* ordered Ga$_{0.75}$Al$_{0.25}$P$_{0.25}$As$_{0.75}$ (11-20) [R3m], 7.9 Å film: LDA electron affinity (EA) 4.2 eV
* AuSbTe$_{2}$ (11-20) [R3m], 4.1 Å film: PBE+D3(BJ) electron affinity (EA) 3.9 eV